DFT results

Compound  Space group  Functional  Result
Ni14MoTi  P4/mmm  DFT-r2SCAN  magnetisation 0.33 T; spin polarisation at Fermi level -82 %
Y6PbO12  P-1  DFT-r2SCAN  magnetisation 0.044 T
PuLaBr6  R-3  r2SCAN+rVV10  magnetisation 0.21 T
Pt4Eu5  Pnma  DFT-r2SCAN  magnetisation 1.80 T; spin polarisation at Fermi level 70 %
YCu3Rh4O12  Im-3  r2SCAN+U  magnetisation 0.34 T; spin polarisation at Fermi level -87 %
Ni14MnCr  P4/mmm  DFT-r2SCAN  magnetisation 1.08 T; spin polarisation at Fermi level -45 %
Zn3Pd2Zr  P4mm  DFT-r2SCAN  magnetisation 0.080 T; spin polarisation at Fermi level 2 %
IrRhNiTa  Pmmm  DFT-r2SCAN  magnetisation 0.14 T; spin polarisation at Fermi level -43 %
MnCa5Cl12  C2/m  r2SCAN+U+rVV10  magnetisation 0.12 T
ordered La3In0.5Ga0.5  P4/mmm  DFT-r2SCAN  magnetisation 0.060 T; spin polarisation at Fermi level 14 %
CoNi15  P4/mmm  DFT-r2SCAN  magnetisation 0.88 T; spin polarisation at Fermi level -74 %
CrSrF4  C2/c  r2SCAN+U  magnetisation 0.53 T